r2SCAN+rVV10 gives ZrO₂:Al (6.25 cat%) in the monoclinic P21/c phase with compensating V_O on 1.56% of sites (Zr₃₀Al₂O₆₃ SQS supercell, one configuration, matched to the polar phase's (001) plane at +1% biaxial strain, own lowest-energy orientation) (remark: not checked against measurements) a minimum pseudocubic lattice parameter of 5.094 Å, a second-longest pseudocubic lattice parameter of 5.174 Å and a longest pseudocubic lattice parameter of 5.309 Å.